DFT results

Q: What does PET-MAD-S 1.6 (machine-learned potential) give for Hg3S2Se (space group Cc)?
A: The G<sub>H</sub> is 12.85 GPa, the Young's modulus E in the Hill approximation is 35.57 GPa, the Voigt-Reuss-Hill Poisson ratio ν<sub>VRH</sub> is 0.384, the longitudinal sound speed in the polycrystalline material is 3.010 km/s, the transverse acoustic velocity v<sub>T</sub> in polycrystalline form is 1.304 km/s and the Debye temperature from elastic constants is 145.7 K.